DFT results

thermal ALD of Mo on Mo(110) from Mo(acac)3, then NH3, doses: 10 Pa for 2 s then 100 Pa for 10 s, with 5 s purges, acac: acetylacetonate | a mean-field microkinetic model on r2SCAN+rVV10//rev-vdW-DF2 (worse than guessing on published processes) (remark: this model missed its lab check; the precursor already loosens a ligand as it lands; the model has no sink for the precursor's carbon, so any that stays limits growth; no growth of Mo, with solid C favoured; that may be false, as this functional puts deposition too far uphill) | net growth per cycle (GPC) of Mo at 200 °C 0.00 atoms/nm² | net growth per cycle (GPC) of Mo at 300 °C 0.00 atoms/nm² | net growth per cycle (GPC) of Mo at 400 °C 0.00 atoms/nm²